Simulation summary

rutile tin dioxide, V_O, charge-neutral by r2SCAN (remark: a lower structure may have been missed; this charge state may not be the stable one) => d(vac–Sn) for the 3 Sn atoms closest to the vacancy 2.02 Å, distance from the vacancy to the nearest O atom 2.63 Å